Q: What does r2SCAN+U give for the strontium vanadium oxide Sr4V4O11 (Pm)?
A: The heat of formation is -2.87 eV atom⁻¹.